Simulation summary

[r²SCAN+rVV10] clean W(110), reaction Zr(NMe2)4 → C8H23N4Zr* + H* (by C-H scission; Zr(NMe2)4 = tetrakis(dimethylamido)zirconium) at a full inhibitor layer of bis(dimethylamino)dimethylsilane (bound by SiMe2(NMe2)2 → SiC4H12N* + C2H6N*; 1.3 per nm²), 1.48 nm² supercell: atoms-in-molecules (AIM) charge of the reacting W atom at the transition state = 0.26 e, atoms-in-molecules (AIM) charge of the reacting C atom at the transition state = 0.27 e, atoms-in-molecules (AIM) charge of the reacting H atom at the transition state = -0.19 e